{"compound": "Fe3Ni", "space_group": "No. 166", "method": "r²SCAN", "average volume per atom [Å3/atom]": 11.5}
{"compound": "NiFeO3", "space_group": "No. 148", "method": "r2SCAN+U", "average volume per atom [Å3/atom]": 9.7}